{"formula": "trigonal Mg₄SnSi₃N₈", "sg": "#156", "xc": "GGA-PBEsol", "remark": "doubtful", "static dielectric constant κ": 11}
{"formula": "α-LiMgP", "xc": "GGA-PBEsol", "static dielectric constant κ": 11}
{"formula": "rhombohedral scandium(III) fluoride", "sg": "#167", "xc": "GGA-PBEsol", "static dielectric constant κ": 8}
{"formula": "rhombohedral Al₂CS", "sg": "#160", "xc": "GGA-PBE", "static dielectric constant κ": 11}
{"formula": "ilmenite-type lithium metatantalate", "sg": "#148", "xc": "r²SCAN", "static dielectric constant κ": 19, "lab value": "LiTaO3 (LiNbO3 type, R3c): static permittivity = 47 (single crystal, at 1 kHz)"}
{"formula": "rhombohedral AgHf₂N₃", "sg": "#166", "xc": "GGA-PBEsol", "static dielectric constant κ": 33}
{"formula": "rhombohedral YLuScAlO₆", "sg": "#146", "xc": "GGA-PBEsol", "static dielectric constant κ": 17}
{"formula": "monoclinic SnGeSi₂O₈", "sg": "#5", "xc": "GGA-PBEsol", "static dielectric constant κ": 5}
{"formula": "monoclinic NaLiNb₂O₆", "sg": "#15", "xc": "GGA-PBEsol", "static dielectric constant κ": 14}
{"formula": "SnGe3O8", "sg": "P2", "xc": "GGA-PBEsol", "static dielectric constant κ": 15}
{"formula": "monoclinic ScAlN₂", "sg": "#8", "xc": "GGA-PBEsol", "static dielectric constant κ": 11}
{"formula": "orthorhombic NaMgSb", "sg": "#36", "xc": "GGA-PBEsol", "remark": "doubtful", "static dielectric constant κ": 13}